Computed values

At the MACE-MPA-0 (machine-learned potential) level, GaSc$_3$ (Pm$\bar{3}$m, no. 221) shows a longitudinal speed of sound in a polycrystal of 5.705 km/s, a transverse speed of sound in a polycrystal of 3.471 km/s and an elastic Debye temperature of 411.9 K.
According to HSE06, CaNiBr6 (R-3) (remark: doubtful: two programs disagree under PBEsol) has a longitudinal speed of sound in a polycrystal of 2.953 km/s.
According to PET-OMat-S (machine-learned potential), L12 Rh$_3$Ta has a longitudinal speed of sound in a polycrystal of 5.729 km/s, a transverse speed of sound in a polycrystal of 3.291 km/s and an elastic Debye temperature of 443.8 K.
At the MACE-MPA-0 (machine-learned potential) level, Sc$_4$SiTe$_3$ (Pm$\bar{3}$m, no. 221) shows a longitudinal speed of sound in a polycrystal of 4.736 km/s, a transverse speed of sound in a polycrystal of 2.752 km/s and an elastic Debye temperature of 314.0 K.
At the r2SCAN level, Cu$_3$Fe (I4/mmm, no. 139) (on the lattice of FeIr3) shows a longitudinal speed of sound in a polycrystal of 3.707 km/s, a transverse speed of sound in a polycrystal of 1.970 km/s and an elastic Debye temperature of 273.3 K.
At the PET-OMat-S (machine-learned potential) level, InCuPdHf (F$\bar{4}$3m, no. 216) shows a longitudinal speed of sound in a polycrystal of 4.022 km/s, a transverse speed of sound in a polycrystal of 1.835 km/s and an elastic Debye temperature of 238.7 K.
According to PBEsol, ScTi2As (Cmcm) has a longitudinal speed of sound in a polycrystal of 6.038 km/s, a transverse speed of sound in a polycrystal of 3.266 km/s and an elastic Debye temperature of 418.7 K.
According to r2SCAN, FeNi2S4 (C2/m) (remark: doubtful: it relaxed to a cell whose proportions differ from the given one's by over 8%) has a longitudinal speed of sound in a polycrystal of 5.424 km/s, a transverse speed of sound in a polycrystal of 3.027 km/s and an elastic Debye temperature of 403.0 K.
According to MACE-MPA-0 (machine-learned potential), GaPtTiLi (F$\bar{4}$3m, no. 216) has a longitudinal speed of sound in a polycrystal of 5.091 km/s, a transverse speed of sound in a polycrystal of 2.689 km/s and an elastic Debye temperature of 367.4 K.
At the MACE-MPA-0 (machine-learned potential) level, CrRbCs$_2$F$_6$ (Fm$\bar{3}$m, no. 225) shows a longitudinal speed of sound in a polycrystal of 3.428 km/s, a transverse speed of sound in a polycrystal of 1.797 km/s and an elastic Debye temperature of 217.0 K.
According to PBEsol, MgTlSbBr$_6$ (P$\bar{3}$1m, no. 162) (remark: doubtful: it relaxed to a cell whose proportions differ from the given one's by over 8%) has a longitudinal speed of sound in a polycrystal of 1.795 km/s, a transverse speed of sound in a polycrystal of 0.920 km/s and an elastic Debye temperature of 94.21 K.
According to PBEsol, GaCoSc$_2$ (P4/mmm, no. 123) has a longitudinal speed of sound in a polycrystal of 5.515 km/s, a transverse speed of sound in a polycrystal of 3.003 km/s and an elastic Debye temperature of 391.9 K.